When N on O's site next to a vacancy of Al in theta-Al2O3 (C2/m) (charge +1, spin 1/2, on the Al site with 4 O at a mean 1.77 Å and the O site with 3 Al at a mean 1.83 Å, about C1 symmetry, nucleus: Al with 6 O at 1.83 to 2.07 Å, 3.12 Å from the atom with the most spin) is calculated with r²SCAN on HSE06 geometries, the ²⁷Al CQ is 7.45 MHz and the net spin within the atom's Voronoi cell is 0.011 electrons.

We ran HSE06 on substitutional germanium on the aluminum site paired with interstitial nitrogen (Ge_Al–N_i) in w-AlN (charge +1, spin 1/2, about Cs symmetry, nucleus: Al with 5 N at 1.91 to 2.22 Å, 3.22 Å from the atom with the most spin) and found that its ²⁷Al CQ is -5.17 MHz, its quadrupolar asymmetry parameter ηQ is 0.36, its net spin within the atom's Voronoi cell is -0.003 electrons, its site-projected net spin of s character (PAW sphere) is -0.001 electrons, its p-orbital spin population in the atom's PAW sphere is -0.001 electrons and its d-orbital spin population in the atom's PAW sphere is -0.001 electrons.